Formula & Space group & System & Method & Remark & Result \\
\hline
epsilon-Fe2N-type W$_2$C & - & Se replacing C (SeC) (site 1 of 2), 1 in 9 & SOGGA & - & DOS within ~0.4 eV of E$_F$ 0.538 states/eV per atom \\
triclinic BaPt$_2$InSn & P$\bar{1}$, No. 2 & neutral antisite Sn on the In sublattice (SnIn), 30-atom cell & DFT-PBEsol & - & DOS within ~0.4 eV of E$_F$ 0.537 states/eV per atom \\
NbSn2 & I4/mmm & (100) surface, 5.4 Å film & r2SCAN+SOC & - & work function Φ 4.5 eV \\
monoclinic Ta$_2$IrNi$_8$ & C2/m, No. 12 & - & DFT (r2SCAN) & doubtful: the average over energy may be far from the value at the Fermi level itself, and can even change the other way & DOS within ~0.4 eV of E$_F$ 0.969 states/eV per atom \\
monoclinic SnGeS$_2$Se$_2$ & P2$_1$/m, No. 11 & nanosheet, 4 layers & rev-vdW-DF2 & - & calculated band gap 0.4 eV \\
hexagonal Ta$_3$V$_2$CN$_4$ & P$\bar{6}$m2, No. 187 & Zr replacing Ta (Zr$_{\mathrm{Ta}}$) (site 1 of 2), 1 in 12 & DFT-PBEsol & - & substitutional energy 0.3 eV \\
scheelite GdNbO$_4$ & - & (001) surface plane, 8.3 Å film & hybrid DFT (HSE06) & - & net magnetic moment μ 1.2 Bohr magnetons per atom \\
In2Ga3PAs4 & Imm2 & (100) surface, 8.2 Å film & hybrid DFT (HSE06) & - & calculated minimum direct energy gap 1.664 eV \\